Simulation summary

HSE06 ΔSCF on r2SCAN+rVV10 geometries predicts that a surface Hf atom (bonded to 6 O, and to F of the adsorbate; 1.6 Å below the adsorbate-free surface's top heavy atom; one of 3 alike) beside the adsorbed product of the step WF5* → WF4* + F* (earlier: WF6 dissociates at its bond to F) on clean m-HfO₂(1̄11) (at a coverage of 0.76/nm²) (remark: its lab check passed, but had no case like this; the product may have lower forms; less sure for a transition metal in a compound) has a Hf 4f7/2 relative binding energy (substrate line set to zero) of 0.25 eV.
PBE0-D3(BJ)/SMD//B3LYP-D4 predicts that the aqueous cleavage of the In-O bond of In(OH)2(H2O)-OZn(OH)(H2O)2 (a cluster model of an oxide of In, Ga, Zn or Sn, such as IGZO or ITO) by acid hydrolysis with H3O⁺ (with 3 extra water molecules treated explicitly, 1 mol L⁻¹ etchant, via hydrolysis) (remark: this method missed its lab check; the metal has fewer neighbors than in many solids, so may react far more easily than its film; the metal may hold too few waters; ωB97M-V's barriers on metals are below measured ones; forms with a further bridge, which can be much lower, were left out) has a Δ‡G at 25 °C (greatest increase from the reactants or any preceding local minimum) of 30.6 kJ/mol and a log10(k_Eyring/s⁻¹) per bond at 25 °C with 1 mol/L etchant of 7.4.
r²SCAN predicts that interstitial N in Mo2C in Pbcn (N takes a site of C and pushes that atom out, under 1 bar of N2, if no compound forms) (remark: not checked against measurements; the lowest interstitial has a host atom off its site, which may take a high barrier to reach; in the undisturbed crystal it would dissolve less, bind to vacancies more strongly and perhaps move faster) has a log₁₀ solubility of N (N/host atomic ratio) at 100 °C of -13.1, a log₁₀ solubility of N (N/host atomic ratio) at 400 °C of -9.3 and a log₁₀ solubility of N (N/host atomic ratio) at 800 °C of -7.4.
RPBE on r2SCAN geometries gives Mo diffusing by the vacancy mechanism in HfB₂ in P6/mmm (replacing hafnium, with a hafnium-site vacancy as its partner) (remark: the same calculation in r2SCAN missed its lab check; may not be converged with the cell's size; a lower path may be missing) an activation energy of diffusion at a fixed vacancy concentration of 5.84 eV.